DFT results

| Formula | Space group | Method | net spin moment [μB per atom] |
|---|---|---|---|
| tetragonal Mn2IrNi3Ga2 | P-4m2 | r²SCAN | 1.15 |